Simulation summary

Formula & Symmetry & Functional & Remark & ΔE$_{mix}$ vs. Cmme CsCuCdS$_{2}$ and Cmme KCuCdS$_{2}$ [meV/atom] \\
\hline
CsKCu2Cd2S4 & Cmm2 & hybrid DFT (HSE06) & doubtful: the cell and its end members may not have kept one structure & 5.774 \\